At the r2SCAN+rVV10 level, the reaction Ta-O + NH3 → Ta-NH2 + H-O of one molecule with one Ta-O bond in Ta2O5 in the amorphous state (product state for one 2.04 Å Ta–O bond chosen for a low-energy transition state, attacked Ta bonded to 6 O, leaving O bonded to 2 Ta with a bond angle of 110°) (remark: a learned potential made the glass; other bonds change too; the attacked bond doesn't fully break) shows a Bader effective charge of the Ta being attacked of 3.00 e, a Bader effective charge of the departing O atom of -1.26 e, a q_Bader(N of the molecule) of -1.34 e and a partial charge (Bader) on the transferred H of 0.66 e.